Task: estimate the r2SCAN with spin–orbit coupling result for Co₃Si in #140.
Answer: spin magnetisation 0.26 T

Q: What does r2SCAN meta-GGA give for cupric oxide (CuO) in #12?
A: The magnetic moment is 0.0 μB per atom.

Task: estimate the r2SCAN meta-GGA result for Ni₄PtSn in #191.
Answer: formation energy -0.1 eV per atom

Task: estimate the r2SCAN meta-GGA result for MoNi14Ga in P4/mmm.
Answer: field gradient Vzz (Mo) -1.47 ×10²¹ V/m², field gradient's asymmetry (Mo) 0.00, quadrupole coupling size (Mo) 0.784 MHz, highest NQR line (Mo) 0.235 MHz, field gradient Vzz (Ga) -0.31 ×10²¹ V/m² and field gradient's asymmetry (Ga) 0.00